Crystal  Symmetry  System  Functional  Remark  Result
rhombohedral Y2ScAlO6  R-3, #148  -  B1WC  -  strong optical absorption onset E_onset at 10 μm⁻¹ 6.600 eV; optical reflectivity at a wavelength of 589 nm 11.10 %; index of refraction n for 589 nm light 1.999; extinction coefficient k at 589 nm 0.000; index of refraction n for 193 nm light 2.714; extinction coefficient k at 193 nm 0.060
orthorhombic ScGa2YN4  Pmm2, #25  -  DFT-HSE06  -  strong optical absorption onset E_onset at 10 μm⁻¹ 4.187 eV; optical reflectivity at a wavelength of 589 nm 17.14 %; index of refraction n for 589 nm light 2.413; extinction coefficient k at 589 nm 0.000; index of refraction n for 193 nm light 2.444; extinction coefficient k at 193 nm 2.070
monoclinic ordered In0.5Ga0.5Cl3  C2, #5  -  TM  -  strong optical absorption onset E_onset at 10 μm⁻¹ 4.504 eV; optical reflectivity at a wavelength of 589 nm 10.59 %; index of refraction n for 589 nm light 1.964; extinction coefficient k at 589 nm 0.000; index of refraction n for 193 nm light 2.276; extinction coefficient k at 193 nm 0.500
AgCuZnSiSe4  I-4  -  DFT-PBEsol  -  strong optical absorption onset E_onset at 10 μm⁻¹ 1.667 eV; optical reflectivity at a wavelength of 589 nm 28.69 %; index of refraction n for 589 nm light 3.158; extinction coefficient k at 589 nm 0.653; index of refraction n for 193 nm light 2.069; extinction coefficient k at 193 nm 2.112
monoclinic AuCl3  P21/c, #14  -  OFR2  -  strong optical absorption onset E_onset at 10 μm⁻¹ 1.696 eV; optical reflectivity at a wavelength of 589 nm 27.91 %; index of refraction n for 589 nm light 2.407; extinction coefficient k at 589 nm 1.323; index of refraction n for 193 nm light 1.791; extinction coefficient k at 193 nm 0.315
Pb6S2SeTe3  C2/m  -0.75% biaxial strain in the (001) plane  DFT-r2SCAN  -  strong optical absorption onset E_onset at 10 μm⁻¹ 1.624 eV; optical reflectivity at a wavelength of 589 nm 56.91 %; index of refraction n for 589 nm light 6.514; extinction coefficient k at 589 nm 2.004; index of refraction n for 193 nm light 0.894; extinction coefficient k at 193 nm 1.389
cubic LiTiPtGa  F-43m, #216  -  DFT-HSE06  -  strong optical absorption onset E_onset at 10 μm⁻¹ 2.202 eV; optical reflectivity at a wavelength of 589 nm 48.89 %; index of refraction n for 589 nm light 5.648; extinction coefficient k at 589 nm 0.093; index of refraction n for 193 nm light 2.277; extinction coefficient k at 193 nm 2.828
trigonal ordered Hf0.5Zr0.5SiC2  P3m1, #156  -  DFT-r2SCAN  -  strong optical absorption onset E_onset at 10 μm⁻¹ 1.249 eV; optical reflectivity at a wavelength of 589 nm 26.68 %; index of refraction n for 589 nm light 2.800; extinction coefficient k at 589 nm 0.914; index of refraction n for 193 nm light 2.672; extinction coefficient k at 193 nm 2.112
monoclinic ordered KAlSe1.5S0.5  Pm, #6  -  DFT-HSE06  -  strong optical absorption onset E_onset at 10 μm⁻¹ 4.810 eV; optical reflectivity at a wavelength of 589 nm 11.79 %; index of refraction n for 589 nm light 2.046; extinction coefficient k at 589 nm 0.000; index of refraction n for 193 nm light 2.652; extinction coefficient k at 193 nm 1.307
Cs5AuO2Te  P4/mmm  -0.75% uniaxial strain along [001]  DFT-HSE06  -  strong optical absorption onset E_onset at 10 μm⁻¹ 3.224 eV; optical reflectivity at a wavelength of 589 nm 10.67 %; index of refraction n for 589 nm light 1.970; extinction coefficient k at 589 nm 0.000; index of refraction n for 193 nm light 1.454; extinction coefficient k at 193 nm 0.549
beta-AgAlO2  -  -  DFT-r2SCAN  -  strong optical absorption onset E_onset at 10 μm⁻¹ 4.141 eV; optical reflectivity at a wavelength of 589 nm 11.39 %; index of refraction n for 589 nm light 2.012; extinction coefficient k at 589 nm 0.103; index of refraction n for 193 nm light 2.086; extinction coefficient k at 193 nm 0.541
Na3LaAs2  P-3m1  -  WC  -  strong optical absorption onset E_onset at 10 μm⁻¹ 1.575 eV; optical reflectivity at a wavelength of 589 nm 46.85 %; index of refraction n for 589 nm light 3.567; extinction coefficient k at 589 nm 2.447; index of refraction n for 193 nm light 0.794; extinction coefficient k at 193 nm 1.739
InSbSSe2  P3m1  +1% uniaxial strain along [11-20], other dimensions held  rev-vdW-DF2  -  strong optical absorption onset E_onset at 10 μm⁻¹ 1.500 eV; optical reflectivity at a wavelength of 589 nm 43.44 %; index of refraction n for 589 nm light 3.899; extinction coefficient k at 589 nm 1.891; index of refraction n for 193 nm light 1.188; extinction coefficient k at 193 nm 1.558
monoclinic ordered AgCNTe0.75S0.25  Pm, #6  +4.5% biaxial (001) strain at constant perpendicular cell length  DFT-HSE06  -  strong optical absorption onset E_onset at 10 μm⁻¹ 3.343 eV; optical reflectivity at a wavelength of 589 nm 13.35 %; index of refraction n for 589 nm light 2.151; index of refraction n for 193 nm light 1.510; extinction coefficient k at 193 nm 1.278
tetragonal Ac2HfN2S2  I4/mmm, #139  -  DFT-r2SCAN  -  strong optical absorption onset E_onset at 10 μm⁻¹ 3.060 eV; optical reflectivity at a wavelength of 589 nm 23.05 %; index of refraction n for 589 nm light 2.833; extinction coefficient k at 589 nm 0.188; index of refraction n for 193 nm light 2.625; extinction coefficient k at 193 nm 1.683
monoclinic Na2SnSeTe  P21/m, #11  -  r2SCAN50  doubtful  strong optical absorption onset E_onset at 10 μm⁻¹ 3.391 eV; optical reflectivity at a wavelength of 589 nm 18.32 %
Sn2MgO3  Pmn21  -  DFT-HSE06  -  strong optical absorption onset E_onset at 10 μm⁻¹ 2.371 eV; optical reflectivity at a wavelength of 589 nm 22.25 %; index of refraction n for 589 nm light 2.785; extinction coefficient k at 589 nm 0.043; index of refraction n for 193 nm light 1.699; extinction coefficient k at 193 nm 0.880
orthorhombic BaBi2S4  Cmcm, #63  -  DFT-r2SCAN  -  strong optical absorption onset E_onset at 10 μm⁻¹ 2.243 eV; optical reflectivity at a wavelength of 589 nm 36.75 %; index of refraction n for 589 nm light 4.052; index of refraction n for 193 nm light 1.379; extinction coefficient k at 193 nm 1.456
tetragonal Ba2OTe  P4/nmm, #129  -1% biaxial strain parallel to (001)  DFT-r2SCAN  -  strong optical absorption onset E_onset at 10 μm⁻¹ 3.251 eV; optical reflectivity at a wavelength of 589 nm 17.72 %; index of refraction n for 589 nm light 2.454; extinction coefficient k at 589 nm 0.001; index of refraction n for 193 nm light 1.961; extinction coefficient k at 193 nm 1.624
2H-CuAlO2  P63/mmc  -  DFT-PBEsol  -  strong optical absorption onset E_onset at 10 μm⁻¹ 2.611 eV; optical reflectivity at a wavelength of 589 nm 21.93 %; index of refraction n for 589 nm light 2.761; extinction coefficient k at 589 nm 0.000; index of refraction n for 193 nm light 1.536; extinction coefficient k at 193 nm 0.789
MgTe  F-43m  -4.5% uniaxial strain along [111]  DFT-PBEsol  -  strong optical absorption onset E_onset at 10 μm⁻¹ 3.426 eV; optical reflectivity at a wavelength of 589 nm 21.84 %; index of refraction n for 589 nm light 2.755; extinction coefficient k at 589 nm 0.007; index of refraction n for 193 nm light 1.468; extinction coefficient k at 193 nm 2.478
orthorhombic InWN3  Pmc21, #26  lattice parameters set to YWN3 values  DFT-HSE06  -  strong optical absorption onset E_onset at 10 μm⁻¹ 2.475 eV; optical reflectivity at a wavelength of 589 nm 35.07 %; index of refraction n for 589 nm light 3.881; extinction coefficient k at 589 nm 0.294; index of refraction n for 193 nm light 2.253; extinction coefficient k at 193 nm 1.734
pyrochlore Bi2Sn2O7  Fd-3m, #227  +1% uniaxial strain parallel to [110]  M08-SO  -  strong optical absorption onset E_onset at 10 μm⁻¹ 7.128 eV; optical reflectivity at a wavelength of 589 nm 11.36 %; index of refraction n for 589 nm light 2.017; extinction coefficient k at 589 nm 0.000; index of refraction n for 193 nm light 2.524; extinction coefficient k at 193 nm 0.000
trigonal Ag3LaAs2  P-3m1, #164  -  DFT-HSE06  -  strong optical absorption onset E_onset at 10 μm⁻¹ 1.280 eV; optical reflectivity at a wavelength of 589 nm 52.28 %; index of refraction n for 589 nm light 4.548; extinction coefficient k at 589 nm 2.710; index of refraction n for 193 nm light 1.550; extinction coefficient k at 193 nm 1.968